an O vacancy with added F near the interface of Al2O3 on As-terminated In0.5Ga0.5As(001), 2.8 Å into the amorphous Al2O3 from interface 1, the upper As-terminated (001) face of In0.5Ga0.5As against Al2O3 | DFT-r2SCAN (remark: one site in one model; not checked against measurements) | reaction energy ΔE of passivation by atom exchange with F2 molecules, for a Fermi level in the middle of the In0.5Ga0.5As band gap (ΔE < 0 if exothermic) -5.40 eV | HF-based passivation reaction energy with 1/2 H2 by-product (negative if exothermic), Fermi energy at mid-gap of In0.5Ga0.5As -2.59 eV
O vacancy with 2 F atoms added near the interface between amorphous SiO2 and monolayer MoS2, 1.8 Å into the amorphous SiO2 from interface 1 | r²SCAN+rVV10 (remark: one site in one model; not checked against measurements) | passivation reaction energy (negative = exothermic) with F2 molecules as the reservoir, EF at mid-gap of monolayer MoS2 -10.46 eV | passivation reaction energy (negative if exothermic) from 2 HF, releasing H2 (Fermi level at mid-gap of monolayer MoS2) -4.83 eV
near-interface V_N–F defect in the Al2O3/GaN(0001) stack, 4.1 Å into the GaN from interface 1, the Ga face, (0001), of GaN against Al2O3 | DFT-HSE06 (remark: one site in one model; not checked against measurements) | reaction energy ΔE of passivation by atom exchange with F2 molecules, for a Fermi level in the middle of the GaN band gap (ΔE < 0 if exothermic) -4.29 eV | HF-based passivation reaction energy with 1/2 H2 by-product (negative if exothermic), Fermi energy at mid-gap of GaN -1.39 eV